Calculated properties

hexagonal CW [P-6m2, No. 187], WC-type phase, hydrostatically compressed to 8 GPa, then sheared along [1-100] on (0001), other stresses kept at their preload values, stress and strain measured from the preloaded state | DFT (r2SCAN) | W-C bond length (most elongated bond of this type) under a shear strain of 0% 2.186 Å | W-C bond length (most elongated bond of this type) under a shear strain of 1.4% 2.201 Å | W-C bond length (most elongated bond of this type) under a shear strain of 3.5% 2.226 Å | W-C bond length (most elongated bond of this type) under a shear strain of 7% 2.273 Å | W-C bond length (most elongated bond of this type) under a shear strain of 10.5% 2.331 Å | W-C bond length (most elongated bond of this type) under a shear strain of 12.2% 2.371 Å